DFT results

HISS predicts that Cu3Au-type SnNi$_{3}$ (ε = +1.6% along [001], all other strain components zero) (remark: without LO-TO splitting) has a highest optical phonon frequency at Γ of 256 1/cm.

PET-OMAD-S (machine-learned potential) gives Ru$_{2}$MoW in P4/mmm, #123 (remark: without LO-TO splitting) a highest optical phonon frequency at Γ of 220 1/cm.